First-principles data

Mg₂Ni₃Pt [Cmcm], (100) surface by r2SCAN meta-GGA → workfunction 4.01 eV
FePd₁₂Pt₃ [Im3̄m], (111) surface by r2SCAN meta-GGA → workfunction 5.22 eV